DFT results

DD-PBE0 on HSE06 geometries gives the vacancy-vacancy pair (V_O–V_O) in corundum (Al2O3) (charge -1, spin 1/2, about Ci symmetry, nucleus: Al with 5 O at 1.88 to 1.98 Å, 2.86 Å from the atom with the most spin, mean of 2 alike) (remark: the isotropic part lacks core polarization) a ²⁷Al isotropic hyperfine coupling constant of 41.5 MHz and a ²⁷Al anisotropic hyperfine constant b (A∥ = a + 2b) of 2.28 MHz.